First-principles data

crystal	symmetry	case	method	remark	result
HfWN₂	P-6m2	O dopant on a N site (O_N), 5.56% O-doped	DFT (PBE)	-	lattice parameter a 2.950 angstrom; cell length c 5.901 angstrom; average distance from the dopant site to its 6 nearest neighbors 2.280 angstrom; volume change per atom 0.167 %
CuPt-ordered In₀.₅Ga₀.₅As	R3m	neutral In antisite on the Ga site (In_Ga), 28 atoms per supercell, pure elements as reference	DFT (r2SCAN)	-	formation energy 0.01 eV
InGa₂N₃	P6₃mc	neutral Ga-site vacancy (V_Ga) (site 1 of 2), 36 atoms per supercell, pure elements as reference	revPBE+D3	doubtful: it includes the strain energy of another functional's geometry	formation energy 7.26 eV
Hf₃Nb₅N₈	Pmm2	-	DFT (PBE)	-	density of states within about 0.4 eV of the Fermi energy 0.303 states/eV per atom